Simulation summary

Calculations on an O atom (bonded to 3 Ga; 2.85 Å from the defect) at an O vacancy (charge 0; the missing O was bonded to 1 In and 2 Ga; nearest metals Ga at 2.0 Å, In at 2.0 Å, Ga at 2.7 Å, Ga at 3.2 Å and In at 3.5 Å) in amorphous In-Ga oxide (In:Ga = 3:1) with LAK on r2SCAN geometries (remark: such values missed their lab check; a learned potential made the glass) yield a ¹⁷O NMR quadrupolar coupling parameter C_Q of 4.40 MHz.
With LAK on r2SCAN geometries, we obtain for an O atom (bonded to 1 In, 2 Ga and 1 Zn at 1.88 to 2.48 Å) in amorphous In-Ga-Zn-O (In:Ga:Zn = 2:1:1) (non-defective cell, melt-quench realization 6) (remark: such values missed their lab check; a learned potential made the glass) a ¹⁷O NMR quadrupolar coupling parameter C_Q of 2.60 MHz.
With LAK on r2SCAN geometries, we obtain for an O atom (bonded to 1 Ga and 3 Zn; 3.24 Å from the defect) at an O vacancy (charge 0; the missing O was bonded to 1 In, 1 Ga and 2 Zn; nearest metals Ga at 1.6 Å, Zn at 1.7 Å, In at 2.4 Å, Zn at 2.6 Å and Zn at 3.3 Å) in amorphous In-Ga-Zn-O (In:Ga:Zn = 1:1:4) (remark: such values missed their lab check; a learned potential made the glass) a ¹⁷O NMR quadrupolar coupling parameter C_Q of -2.28 MHz.
Calculations on an O atom (bonded to 2 Ga and 1 Zn at 1.84 to 1.96 Å) in amorphous oxide of Ga and Zn in the atomic ratio 2:1 (non-defective cell, melt-quench realization 1) with r2SCAN with semicore states (remark: such values missed their lab check; a learned potential made the glass) yield a ¹⁷O NMR quadrupolar coupling parameter C_Q of 6.07 MHz.
With LAK on r2SCAN geometries, we obtain for an O atom (bonded to 4 In; 2.95 Å from the defect) at interstitial H (charge -1; as H on metal; nearest metals In at 2.0 Å, In at 2.0 Å, In at 2.6 Å, In at 2.8 Å and In at 3.4 Å) in amorphous-phase In2O3 (remark: such values missed their lab check; a learned potential made the glass; usually not the lowest form at this charge) a ¹⁷O NMR quadrupolar coupling parameter C_Q of -3.29 MHz.
With LAK on r2SCAN geometries, we obtain for an O atom (bonded to 1 Ga and 2 Zn; to 1 Ga and 3 Zn without the defect; 3.91 Å from the defect) at interstitial H (charge -1; as a hydroxyl; nearest metals Ga at 2.4 Å, Zn at 2.6 Å, Ga at 2.6 Å, In at 2.7 Å and In at 2.9 Å) in non-crystalline InGaZnO4 formed by cooling at 3 kelvin per picosecond (remark: such values missed their lab check; a learned potential made the glass; metals trap two of the electrons, and in HSE06 such forms are almost never as stable as charge +1; includes a lasting rearrangement of the glass) a ¹⁷O NMR quadrupolar coupling parameter C_Q of 3.61 MHz.
With HSE06 on r2SCAN geometries, we obtain for an O atom (bonded to 3 Ga; 2.98 Å from the defect) at an O vacancy (charge +2; the missing O was bonded to 1 In and 2 Ga; nearest metals Ga at 2.3 Å, Ga at 2.3 Å, Ga at 2.6 Å, Ga at 2.8 Å and In at 3.1 Å) in amorphous oxide of In and Ga in the atomic ratio 1:1 (remark: such values missed their lab check; a learned potential made the glass) a ¹⁷O NMR quadrupolar coupling parameter C_Q of 6.43 MHz.
With r2SCAN, we obtain for an O atom (bonded to 2 Ga and 2 Zn; 3.07 Å from the defect) at interstitial H (charge -1; as H on metal; nearest metals Zn at 1.7 Å, Zn at 1.7 Å, In at 3.0 Å, In at 3.2 Å and Ga at 3.3 Å) in amorphous In-Ga-Zn-O (In:Ga:Zn = 3:1:2) (remark: such values missed their lab check; a learned potential made the glass; the structure isn't a minimum in HSE06; usually not the lowest form at this charge; includes a lasting rearrangement of the glass; the sign means little, as η is near 1) a ¹⁷O NMR quadrupolar coupling parameter C_Q of -2.13 MHz and an EFG tensor asymmetry of 0.96.